clean bixbyite In₂O₃(111) surface, surface In atom (bonded to 5 O, and to N of the adsorbate; 0.9 Å below the adsorbate-free surface's top heavy atom) beside intact adsorbed aniline, θ = 0.56 nm⁻²
functional: r²SCAN ΔSCF on r²SCAN+rVV10 geometries
In 3d5/2 binding energy shift relative to the substrate peak: -0.12 eV
In 3d5/2 initial-state shift vs. the substrate line: -0.18 eV
final-state (screening) contribution to the In 3d5/2 binding energy shift from the substrate line: 0.06 eV

InP(110) (clean surface), surface In atom (bonded to 3 P, and to S of the adsorbate; 0.2 Å below the adsorbate-free surface's top heavy atom) beside the adsorbed product of the step H2S → SH* + H* (H2S dissociates at a bond to H), θ = 0.68 nm⁻²
functional: r²SCAN ΔSCF on r²SCAN+rVV10 geometries
remark: its lab check passed, but had no case like this; the product may have lower forms
In 3d5/2 binding energy shift relative to the substrate peak: -0.15 eV
In 3d5/2 initial-state shift vs. the substrate line: -0.41 eV
final-state (screening) contribution to the In 3d5/2 binding energy shift from the substrate line: 0.26 eV